First-principles data

TaRh2Al3 (P4/mmm) by optPBE-vdW => electronic DOS in a window of about ±0.2 eV centered on the Fermi energy 0.363 states/eV per atom
Hf₃ZrAl₂ (No. 164), using the Hf₃NbAl₂ cell parameters by WC => electronic DOS in a window of about ±0.2 eV centered on the Fermi energy 0.902 states/eV per atom
Ti₃C₂N (No. 139), using the Zr₃C₂N cell parameters by r²SCAN => electronic DOS in a window of about ±0.2 eV centered on the Fermi energy 0.349 states/eV per atom
IrPtGeSi (No. 31) by r2SCAN+rVV10 => electronic DOS in a window of about ±0.2 eV centered on the Fermi energy 0.129 states/eV per atom
TaNi₂Si₂ (No. 139) by rev-vdW-DF2+SOC => electronic DOS in a window of about ±0.2 eV centered on the Fermi energy 0.481 states/eV per atom
PdAu₂Zn (No. 119) by BEEF-vdW => electronic DOS in a window of about ±0.2 eV centered on the Fermi energy 0.263 states/eV per atom, mean Fermi speed 10.64 10⁵ m/s, directionally averaged bare plasma frequency 6.905 eV, basal-plane Drude plasma energy ħω_p 6.066 eV, free-carrier plasma energy in the c direction 8.332 eV, ρ0λ averaged over transport directions 11.28 10⁻¹⁶ Ω m²
MoNi₄ (No. 166) by BEEF-vdW (remark: doubtful) => electronic DOS in a window of about ±0.2 eV centered on the Fermi energy 1.634 states/eV per atom
NbMnIrNi (No. 47) by LDA => electronic DOS in a window of about ±0.2 eV centered on the Fermi energy 0.968 states/eV per atom, mean Fermi speed 3.004 10⁵ m/s, spin polarization near the Fermi level 0.42 %, largest atomic spin magnetic moment 2.119 μ_B